Simulation summary

compound	functional	shortest interfacial contact distance [Å]	interface dipole Δ [eV]
Pm-3m NbRh3(100) on Fd-3m Si(100)	r2SCAN+rVV10	2.33	-0.543